Simulation summary

MnCl6F2 [C2/m, No. 12] was studied in r2SCAN+rVV10, where its nearest neighbours (Mn–F) equals 1.85 Å, its nearest neighbours (Cl–Cl) equals 2.01 Å and its nearest neighbours (Mn–Cl) equals 2.27 Å.
CuMg6MnO8 [P4/mmm, No. 123] was studied in r2SCAN+U, where its nearest neighbours (Mg–O) equals 2.09 Å, its nearest neighbours (Cu–O) equals 2.11 Å and its nearest neighbours (Mn–O) equals 2.11 Å.